compound & case & functional & remark & transition level above valence band of InP (+1/0) [eV] & transition level above valence band of InP (0/-1) [eV] \\
\hline
interstitial H near the interface of HfO2 on In-terminated InP(001) & 1.5 Å into the InP from interface 2, the lower cation-terminated (001) face of InP against HfO2, bonded to 1 P at charge +1, bonded to 1 P at charge -1 & HISS & one site in one model; one charge is only metastable; a charge may be bound only by the small cell; the same calculation in HSE06 missed its lab check & 2.13 & 1.72 \\